Computed values

SrIrGe$_{3}$ in I4mm, No. 107 / DFT (r2SCAN) / percentage lattice strain Δa/a at 1% volume dilatation: 0.35 / percentage change in lattice constant c for a volume change of 1%: 0.29
K$_{2}$PbBe$_{2}$F$_{8}$ in R-3m, No. 166, holes in the valence band / r²SCAN with spin–orbit coupling (remark: The holes are so heavy that they may hop rather than move in bands, which the calculation assumes) / Seebeck coefficient α for a doping density of 1e+18/cm³ at 900 K: 831 uV/K / Seebeck coefficient α for a doping density of 1e+19/cm³ at 900 K: 632 uV/K / Seebeck coefficient α for a doping density of 1e+20/cm³ at 900 K: 433 uV/K / Seebeck coefficient α for a doping density of 1e+21/cm³ at 900 K: 231 uV/K